Computed values

[MACE-MPA-0 (machine-learned potential)] tetragonal SrMnIrP2(100) surface in I-4m2, 5.9 Å film: surface energy per unit area = 1.21 J/m2
[rMS-RPBEl] orthorhombic La2NiGaSi2(010) surface in Imm2, 8.4 Å film (remark: doubtful: it includes the strain energy of another functional's geometry): surface energy per unit area = 1.26 J/m2
[PET-OMAD-S (machine-learned potential)] tetragonal SrRuSb2(100) surface in P4/nmm, 6.5 Å film: surface energy per unit area = 0.94 J/m2
[HSE06 hybrid DFT] tetragonal RhCo2(100) surface in P4/nmm, 10.3 Å film (remark: doubtful: it includes the strain energy of another functional's geometry): surface energy per unit area = 2.12 J/m2